{"compound": "ordered Ba0.5Sr0.5TiO3", "space_group": "Fm-3m, cubic", "method": "DFT (PBE)", "remark": "doubtful: the cell and its end members may not have kept one structure", "ΔE_mix vs. I4/mcm SrTiO3 and I4/mcm BaTiO3 [meV per atom]": 7.655}